| crystal | space group | system | experiment | theory | remark | ω_max(Γ) [cm-1] |
|---|---|---|---|---|---|---|
| MoRu₃Si₂ | P4/mmm | - | - | HSE12s | without LO-TO splitting | 430 |
| ZrSn₃O₈ | Pmmm | - | - | GGA-PBEsol | without LO-TO splitting | 752 |
| VMnAl₂ | F4̄3m | - | - | HSE06 | without LO-TO splitting | 434 |
| Mg₂LuNbO₆ | R3 | - | - | GGA-PBEsol | without LO-TO splitting | 739 |
| FrGaO₂ | I4̄2d | - | - | PET-MAD-S 1.6+D3(BJ) (machine-learned potential) | without LO-TO splitting | 822 |
| In₅AsSb₄ | I4̄m2 | - | - | GGA-PBEsol | without LO-TO splitting | 194 |
| HfO₂ (hafnia) | Pa3̄ | - | HfO2 (monoclinic, P21/c): highest zone-centre phonon 774 cm⁻¹ (highest Raman-active mode, Raman spectroscopy) | MACE-MPA-0 (machine-learned potential) | without LO-TO splitting | 679 |
| Cu₂Al₂SeSTe₂ | C2 | under uniaxial strain of +3% in the [010] direction, other dimensions fixed | - | r²SCAN | without LO-TO splitting | 369 |
| Mg₄IrPtAl₂ | P6̄m2 | - | - | PET-OMat-S (machine-learned potential) | without LO-TO splitting | 342 |
| Ti₃CuAl₂ | P3m1 | - | - | GGA-PBEsol | without LO-TO splitting | 343 |
| Ga₆P₂As₃Sb | P4̄m2 | (001) in-plane biaxial strain of +3% | - | GFN1-xTB (tight binding) | without LO-TO splitting | 300 |
| Rb₂CdF₄ | I4/mmm | +1.6% (001) biaxial strain, out-of-plane dimension fixed | - | GGA-PBEsol | without LO-TO splitting | 367 |
| ScIr2Ga2 | I4/mmm | - | - | MACE-MPA-0 (machine-learned potential) | without LO-TO splitting | 284 |
| SbS₂ | C2/m | - | - | LDA | without LO-TO splitting | 444 |
| Cs₂Ca₂AsBi | P4mm | - | - | PET-OMAD-S (machine-learned potential) | without LO-TO splitting | 197 |
| Ca₄Po₃Te | Pm3̄m | - | - | r2SCAN+D3(BJ)-ATM | without LO-TO splitting | 165 |
| CaBi₂HfO₆ | R3 | - | - | HSE06 | without LO-TO splitting | 667 |
| SrPd₂In | P6₃/mmc | [112̄0] axis strained uniaxially by -0.5% | - | HSE06 | without LO-TO splitting | 180 |
| Al₂PSb | Pmc2₁ | pressure: 4 GPa | - | r²SCAN | without LO-TO splitting | 454 |
| Mg2PtSn | P63/mmc | - | - | SevenNet-0 (machine-learned potential) | without LO-TO splitting | 291 |
| SrCaN₄ | C2 | - | - | r²SCAN | without LO-TO splitting | 1601 |
| Ca₂GeTe₂F₂ | P4̄m2 | - | - | GGA-PBEsol | without LO-TO splitting | 289 |
| TiNbAl₆ | C2/m | - | - | GGA-PBEsol | without LO-TO splitting | 353 |
| NbO | Pm-3m | +2% biaxial strain in the (110) plane | - | GGA-PBEsol | without LO-TO splitting | 491 |
| CdSm₂Y | P4mm | - | - | GGA-PBEsol | without LO-TO splitting | 124 |
| BiTeF | P6₃mc | +2% (0001) biaxial strain, out-of-plane dimension fixed | - | r²SCAN | without LO-TO splitting | 204 |
| ZnIn₂Se₄ (zinc indium selenide) | P4̄2m | - | - | r2SCAN+D4 | without LO-TO splitting | 216 |
| Sc₂GaP | Cmcm | - | - | GGA-PBEsol | without LO-TO splitting | 377 |
| TiRh4Pt | F-43m | - | - | SevenNet-l3i5 (machine-learned potential) | without LO-TO splitting | 322 |
| MgHg₃ZnTe₅ | R3m | pressure: 3 GPa | - | PET-OMat-S (machine-learned potential) | without LO-TO splitting | 278 |
| montroydite (mercury(II) oxide) | - | +3.38% [100]/[001] shear strain | - | HSE06+D3 | without LO-TO splitting | 621 |
| Al2CO | R-3m | - | - | PET-OMAD-S+D3(BJ) (machine-learned potential) | without LO-TO splitting | 775 |